Computed values

Q: What does AM05 give for PbCdSeTe [R3m, #160] (uniaxial [0001] strain of +0.8%)?
A: The elastic strain energy is 0.245 meV/atom and the uniaxial stress (tension positive) is 0.366 GPa.

Task: estimate the PET-MAD-S 1.6 (machine-learned potential) result for Ga3Al2N5 (gallium aluminum nitride) [I-4m2, #119] (+2% strain along the [100] axis, no transverse cell relaxation).
Answer: elastic strain energy 5.061 meV/atom and uniaxial stress (tension positive) 7.338 GPa

Task: estimate the PET-OMat-S+D3(BJ) (machine-learned potential) result for Ga5Al3As2Sb6 [Pm, #6] (uniaxial [010] strain of +2.4%).
Answer: elastic strain energy 3.665 meV/atom and uniaxial stress (tension positive) 1.761 GPa

Task: estimate the rigid-ion Morse (force field) result for GeSi3O8 [P3, #143] (+1.6% strain along the [0001] axis, no transverse cell relaxation).
Answer: elastic strain energy 2.901 meV/atom and uniaxial stress (tension positive) 3.251 GPa

Task: estimate the PET-MAD-S 1.6 (machine-learned potential) result for InGaPAs [P3m1, #156] (uniaxial [0001] strain of -2%).
Answer: elastic strain energy 4.139 meV/atom and uniaxial stress (tension positive) -2.707 GPa

Q: What does DFT (PBE) give for rutile hafnia (biaxially strained by +3% in the (001) plane, cell otherwise fixed)?
A: The elastic strain energy is 28.62 meV/atom and the average in-plane normal stress (+ tensile, − compressive) is 11.22 GPa.

Task: estimate the MACE-MPA-0 (machine-learned potential) result for T′-praseodymium cuprate [I4/mmm, #139] (-0.5% (001) biaxial strain).
Answer: elastic strain energy 0.710 meV/atom and average in-plane normal stress (+ tensile, − compressive) -1.601 GPa

Task: estimate the PET-OMat-S+D3(BJ) (machine-learned potential) result for In3GaAl2P6 (indium gallium aluminum phosphide) [P3m1, #156] ([11-20], [0001] shear strain component = +2.25%).
Answer: elastic strain energy 1.253 meV/atom and shear stress τ 0.756 GPa

Q: What does DFT-LDA give for copper(I) tetrachloroaluminate [P2/m, #10] (uniaxial [100] strain of +1.2%) (remark: doubtful: it includes the strain energy of another functional's geometry)?
A: The elastic strain energy is 0.915 meV/atom.

Q: What does MACE-MPA-0 (machine-learned potential) give for palladium(II) selenide [P42/m, #84] (uniaxial [100] strain of -2%)?
A: The elastic strain energy is 1.489 meV/atom and the uniaxial stress (tension positive) is -1.117 GPa.

Task: estimate the PET-MAD-S 1.6 (machine-learned potential) result for HfWO5 [Pm] (+2.4% shear strain between [010] and [001]).
Answer: elastic strain energy 0.274 meV/atom and shear stress τ 1.032 GPa

Task: estimate the MACE-MPA-0 (machine-learned potential) result for CoPt3Si8 (cobalt platinum silicide) [Cmmm, #65] (uniaxial [001] strain of -1.5%).
Answer: elastic strain energy 0.944 meV/atom and uniaxial stress (tension positive) -1.271 GPa

Q: What does LAK give for A-type Lu2O3 [P-3m1] (+0.75% biaxial strain in the (0001) plane)?
A: The elastic strain energy is 0.267 meV/atom and the average in-plane normal stress (+ tensile, − compressive) is 1.791 GPa.

Q: What does DFT (PBE) give for Mg3GaAlO6 (magnesium gallium aluminum oxide) [R3m, #160] (+1.5% strain along the [0001] axis, no transverse cell relaxation)?
A: The elastic strain energy is 1.896 meV/atom and the uniaxial stress (tension positive) is 3.590 GPa.

Q: What does rigid-ion Morse (force field) give for SnSiO4 [P2, #3] (+2% (001) biaxial strain)?
A: The elastic strain energy is 1.083 meV/atom and the average in-plane normal stress (+ tensile, − compressive) is 0.491 GPa.

Task: estimate the PET-OMat-S (machine-learned potential) result for fluorite-type cobalt disilicide [Fm-3m, #225] (+3% strain along the [111] axis, no transverse cell relaxation).
Answer: elastic strain energy 8.045 meV/atom and uniaxial stress (tension positive) 6.248 GPa